Q: What does DFT-PBEsol give for monoclinic ordered Ge₀.₅Si₂.₅N₄ (Pm) (under biaxial strain of +1.5% in the (001) plane)?
A: The largest N–ligand distance in the first coordination shell is 1.844 Å and the out-of-plane strain normal to (001) is -1.129 %.

Q: What does DFT-PBE give for orthorhombic Ti₄CN₃ (Cmmm) (+2.4% [001] uniaxial strain)?
A: The largest N–ligand distance in the first coordination shell is 2.164 Å and the average strain perpendicular to the loading direction is -0.508 %.

Q: What does DFT-r2SCAN give for orthorhombic manganese silicon nitride (MnSiN₂) (Pna2₁)?
A: The largest N–ligand distance in the first coordination shell is 1.749 Å.

Q: What does DFT-PBEsol give for orthorhombic B₄N₃P (Pmm2) (+2.4% [010] uniaxial strain)?
A: The largest N–ligand distance in the first coordination shell is 1.682 Å and the average strain perpendicular to the loading direction is -0.393 %.